[RPBE//rev-vdW-DF2] the reaction RhH(PF3)4* → Rh(PF3)4* + H* on Rh(111) precovered with 1.9 PF3 per nm², 1.57 nm² cell (remark: the reactant is unbound in this method, so this means little): activation barrier from the adsorbed reactant = 0.16 eV
[r2SCAN+rVV10//rev-vdW-DF2] the reaction HCOOH* → COOH* + H* on Mo(110) precovered with 6.2 O per nm², 1.12 nm² cell (remark: the same calculation in rev-vdW-DF2 missed its lab check on clean surfaces' barriers; the barrier may be too high, as the path starts above the reactants' lowest state; the layer rearranges into a higher form than its reference, and a lower one may exist): activation barrier from the adsorbed reactant = 0.48 eV
[rev-vdW-DF2] reaction EtCpH* → (EtCp)* + H* on Al-terminated Ni2Al3(10-11), EtCpH: 1-ethylcyclopentadiene (remark: this method missed its lab check): activation barrier from the adsorbed reactant = 0.60 eV, energy of the transition state relative to the gas-phase reactant = -1.39 eV
[optB88-vdW//rev-vdW-DF2] the reaction O2* → 2 O* on Ir(111) precovered with 1.2 (Cp) per nm², 1.61 nm² cell (remark: the same calculation in rev-vdW-DF2 missed its lab check on clean surfaces' barriers): activation barrier from the adsorbed reactant = 0.08 eV, reverse activation barrier from the separately adsorbed products = 2.34 eV
[RPBE//rev-vdW-DF2] surface step Ni(CH2CHCH2)2(ads) → Ni(CH2CHCH2)(ads) + CH2CHCH2(ads) on Al/Ni-terminated NiAl(110) with a preadsorbed CH3CH(CH2)CH3 coverage of 2.1 nm⁻², 0.94 nm² cell (remark: the reactant is unbound in this method, so this means little; the top lies below the separated reactants or products): activation barrier from the adsorbed reactant = -0.02 eV
[r2SCAN+rVV10//rev-vdW-DF2] the reaction Ru(CO)5* → Ru(CO)4* + CO* on Ru(0001) precovered with 7.5 CO per nm², 1.59 nm² cell (remark: the same calculation in rev-vdW-DF2 missed its lab check on clean surfaces' barriers; a ligand is bound by another atom than usual; an adsorbed state may be short-lived; the saddle has no imaginary mode on a rigid slab): activation barrier from the adsorbed reactant = 0.62 eV
[r2SCAN+rVV10//rev-vdW-DF2] CH2CH* fragmentation step giving CH2* + CH* on a RuAl(110) slab with an Al/Ru mixed termination (remark: the same calculation in rev-vdW-DF2 missed its lab check; the slab's lower magnetic state isn't used): activation barrier from the adsorbed reactant = 0.96 eV